Computed values

In2SrP2 in R-3m / DFT-PBEsol (remark: doubtful: the gap is so narrow that the bands may be inverted) / reciprocal of the direction-averaged inverse hole effective mass: 0.068 m_0
Al5InSe5S in Cm / DFT (LDA) / reciprocal of the direction-averaged inverse hole effective mass: 0.408 m_0